Calculated properties

Task: estimate the HSE06-D3(BJ)//r2SCAN+rVV10 result for the etch step (*O)2ZrF2 + HCl(g) → (*O)ZrClF2···*OH (HCl adding across the Zr-O back bond; once the site has reacted with 1 HF; Zr in place of the reacting Si atom; the site also has a dative bond to *OH) on low-cristobalite SiO2(101) carrying 4.9 single silanol (≡Si–OH) sites per nm² (1.63 nm² cell) (remark: not checked against measurements).
Answer: energy of adsorption before reaction (negative = favourable) -0.38 eV, E_rxn (product minus isolated reactants) -0.53 eV and reaction energy E_rxn of product formation at the best site located, referenced to infinitely separated reactants -0.65 eV

Task: estimate the rev-vdW-DF2//r2SCAN+rVV10 result for the reaction SiHCl3(g) → SiCl3* + H* (dissociative adsorption) at neighbouring atoms of two dimers in one row (bare Si and bare Si) on hydrogen-passivated (2×1) reconstruction of the silicon (001) surface, outside the reaction site (2.36 nm² cell) (remark: not checked against measurements).
Answer: ΔE_ads before reaction (negative if bound) -0.40 eV and energy change on going from the separated reactants to the product -2.65 eV

Q: What does HSE06-D3(BJ)//r2SCAN+rVV10 with a CCSD(T) cluster correction give for the etch step (*Ge)2(*GeH)Si(OH) + HF(g) → (*Ge)2(*GeH)SiF + H2O(g) (HF replacing OH) on (100) surface of Si0.5Ge0.5 whose dimers each carry OH on silicon and H on germanium, on alternate sides of the row (at the Si that starts bonded to O at 1.66, Ge at 2.39, Ge at 2.39 and Ge at 2.46 Å, whose 1.66 Å bond breaks, 1.22 nm² cell) (remark: not checked against measurements; one random arrangement of the alloy)?
A: The energy of adsorption before reaction (negative = favourable) is -0.58 eV, the ΔE (separated reactants → separated products) is -0.38 eV, the reaction energy before product desorption (relative to isolated reactants) is -0.79 eV and the desorption energy E_des of the volatile product is 0.41 eV.

Task: estimate the HSE06-D3(BJ)//r2SCAN+rVV10 with a ωB97M-V cluster correction result for the reaction Al(CH3)3(g) + H* → Al(CH3)2* + CH4(g) (exchange with a surface group; the two bonds swap partners) at a surface C atom on H-covered 4H-SiC(000-1) (0.98 nm² cell) (remark: not checked against measurements).
Answer: pre-reaction adsorption energy (negative = energetically favorable) -0.55 eV, ΔE_rxn (separated reactants → separated products) -0.80 eV, reaction energy ΔE_r before product desorption, referenced to the separated reactants -0.98 eV and E_des of the gas-phase product 0.18 eV

Task: estimate the HSE06-D3(BJ)//r2SCAN+rVV10 result for the reaction N-SiH2(NEt2)* + NH3 → N-SiH2(NH2)* + HNEt2 (co-reactant's ligand exchange; following N-H* + SiH2(NEt2)2 → N-SiH2(NEt2)* + HNEt2; the grafted Si is bonded to one NH of the surface) on NH2/NH-terminated β-Si3N4(0001) (6.0 NH2 nm⁻², 6.0 NH nm⁻²) (1.50 nm² cell) (remark: not checked against measurements).
Answer: ΔE_ads before reaction (negative if bound) -0.30 eV, ΔE_rxn from the separated reactants to the separated products 0.14 eV, energy of the adsorbed products relative to the separated reactants, before desorption -0.23 eV and desorption energy of the gas-phase product 0.37 eV